First-principles data

Q: What does r²SCAN give for P segregated at the Σ5 (210)[001] symmetric tilt grain boundary in bcc Mo (most stable solute configuration, Γ = 1/0.89 atoms/nm²)?
A: The shortest P-Mo distance from the solute is 2.45 Å, the Bader charge of the P solute is -1.22 e and the Voronoi volume of the P solute is 12.9 Å³.

Q: What does r²SCAN give for P at the coincidence interface of Mo(110) with TiN(001) (most stable site, one solute atom per 0.84 nm², matched at 12:10 surface cells, rotated by 26.2°, TiN strained by -1.9% and -4.1%) (remark: an idealized interface, with no sites tried inside the TiN)?
A: The shortest P-Mo distance from the solute is 2.39 Å, the shortest P-Ti distance from the solute is 2.52 Å, the Bader charge of the P solute is -1.39 e and the Voronoi volume of the P solute is 12.2 Å³.

Task: estimate the r²SCAN result for P at the Mo(110)/TaN(0001) coincidence interface with Ta-terminated WC-type TaN (site of lowest segregation energy, one solute atom per 1.05 nm², near-coincidence match of 15:14 surface cells, in-plane rotation 0.4°, misfit accommodated by straining TaN 1.4% and -0.7%) (remark: an idealized interface, with no sites tried inside the TaN).
Answer: shortest P-Mo distance from the solute 2.59 Å, shortest P-Ta distance from the solute 2.73 Å, Bader charge of the P solute -1.11 e and Voronoi volume of the P solute 15.7 Å³

Q: What does r²SCAN give for P_Si at the (103)[010] symmetric tilt grain boundary in C11b MoSi2 (most stable solute configuration, Γ = 1/0.99 atoms/nm²)?
A: The shortest P-Mo distance from the solute is 2.53 Å, the shortest P-Si distance from the solute is 2.62 Å, the Bader charge of the P solute is -0.79 e and the Voronoi volume of the P solute is 13.6 Å³.